DFT results

Within transition-state theory on HSE06-D3(BJ)//r²SCAN+rVV10, the reaction SiHCl3(g) + H* → SiHCl2* + HCl(g) (exchange with a surface group; the two bonds swap partners) at a surface Ge atom on H-covered Ge(001)-2×1 (2.56 nm² cell) (remark: not checked against measurements) is found to have a base-10 logarithm of the per-site rate (s⁻¹, per free site) of barrier crossing from the gas at 1 Torr and 300 °C of -9.3, a base-10 logarithm of the per-site rate (s⁻¹, per free site) of barrier crossing from the gas at 1 Torr and 400 °C of -7.5, a base-10 logarithm of the per-site rate (s⁻¹, per free site) of barrier crossing from the gas at 1 Torr and 500 °C of -6.2, a log10 of the surface reaction rate constant in s⁻¹, starting from the adsorbed state, at 300 °C of -1.7, a log10 of the surface reaction rate constant in s⁻¹, starting from the adsorbed state, at 400 °C of 0.5 and a log10 of the surface reaction rate constant in s⁻¹, starting from the adsorbed state, at 500 °C of 2.1.
The ligand transfer F* + WCl6 → Cl* + WFCl5, which hands Cl to a top Si atom (originally bonded to 3 O and 1 F) on alpha-cristobalite SiO2 (101) surface bearing 4.9 F per square nanometre (1.63 nm² cell) was studied in transition-state theory on r²SCAN+rVV10 (remark: this method missed its lab check on barriers), where its log10 of the rate per empty site in s⁻¹ for gas-phase reactant at 1 Torr crossing the barrier at 150 °C equals -17.9, its log10 of the rate per empty site in s⁻¹ for gas-phase reactant at 1 Torr crossing the barrier at 250 °C equals -14.5, its log10 of the rate per empty site in s⁻¹ for gas-phase reactant at 1 Torr crossing the barrier at 350 °C equals -12.1, its log10 of the surface reaction rate constant in s⁻¹ at 150 °C, from the adsorbed state equals -10.8, its log10 of the surface reaction rate constant in s⁻¹ at 250 °C, from the adsorbed state equals -6.5 and its log10 of the surface reaction rate constant in s⁻¹ at 350 °C, from the adsorbed state equals -3.7.
Within transition-state theory on HSE06-D3(BJ)//r²SCAN+rVV10, the etch step Cl2(g) → Cl (on a further Si) + Cl (on the site's own Si and its neighbour Si), with the surface's Si-Si and Si-Si parted (the first reaction of Cl2 near the Si-Si back bond of (*Si)(*SiH)2SiCl) on Si(110) surface with each topmost Si atom bonded to one H atom (1.25 nm² cell) (remark: r2SCAN+rVV10 missed its lab check on barriers; a lower path may exist; another bond may react more easily) is found to have a log10 reaction rate (s⁻¹ per free site, from gas, 1 Torr, 25 °C) of -9.8, a log10 reaction rate (s⁻¹ per free site, from gas, 1 Torr, 250 °C) of -4.4, a log10 reaction rate (s⁻¹ per free site, from gas, 1 Torr, 600 °C) of -1.4, a log10 k (k in s⁻¹, reaction from the adsorbed state, 25 °C) of -3.1 and a log10 k (k in s⁻¹, reaction from the adsorbed state, 250 °C) of 3.5.
Within transition-state theory on HSE06-D3(BJ)//r²SCAN+rVV10, the etch step (*N)2SiF2 + HF(g) → (*N)SiF3 + *NH (HF breaking the Si-N back bond; once the site has reacted with 1 HF) on a-Si3N4 (NH2 areal density = 4.3 nm⁻², NH areal density = 4.3 nm⁻²) (at the Si that starts bonded to F at 1.59, F at 1.60, N at 1.72 and N at 1.73 Å, whose 1.72 Å bond breaks, 1.16 nm² cell) (remark: r2SCAN+rVV10 missed its lab check on barriers; its edge-sharing tetrahedra may be unusually reactive; one patch of a glass that a learned potential made; one site of one small amorphous model; the surface is metastable, as it has a lower form) is found to have a log10 reaction rate (s⁻¹ per free site, from gas, 1 Torr, 250 °C) of -4.0, a log10 reaction rate (s⁻¹ per free site, from gas, 1 Torr, 600 °C) of -1.4, a log10 k (k in s⁻¹, reaction from the adsorbed state, 25 °C) of -11.0, a log10 k (k in s⁻¹, reaction from the adsorbed state, 250 °C) of -0.9 and a log10 k (k in s⁻¹, reaction from the adsorbed state, 600 °C) of 4.5.
Within transition-state theory on r²SCAN+rVV10, the etch step F2(g) → F (on a further Ge) + F (on a further Si), with the surface's Ge-Si parted (the first reaction of F2 near the Si-Ge back bond of (*Ge)SiF3; once the site has reacted with 2 F2) on 2×1-reconstructed Si0.5Ge0.5(100) surface, one F per dimer atom (near the site: one Ge atom starts bonded to Si at 2.36, Ge at 2.43, Ge at 2.44, Ge at 2.45 Å, 1.22 nm² cell) (remark: this method missed its lab check on barriers; another bond may react more easily; one random arrangement of the alloy; the saddle may be that of another motion) is found to have a log10 of the rate per empty site in s⁻¹ for gas-phase reactant at 1 Torr crossing the barrier at 25 °C of 4.3, a log10 of the rate per empty site in s⁻¹ for gas-phase reactant at 1 Torr crossing the barrier at 250 °C of 3.9, a log10 of the rate per empty site in s⁻¹ for gas-phase reactant at 1 Torr crossing the barrier at 600 °C of 3.8, a log10 of the surface reaction rate constant in s⁻¹ at 25 °C, from the adsorbed state of 11.2 and a log10 of the surface reaction rate constant in s⁻¹ at 250 °C, from the adsorbed state of 11.5.